At the SCAN level, Ba2ZnV2O8 in P21/c shows an enthalpy of formation of -2.86 eV per atom.

At the B3LYP level, delafossite CoPdO2 in R-3m shows an enthalpy of formation of -1.15 eV per atom.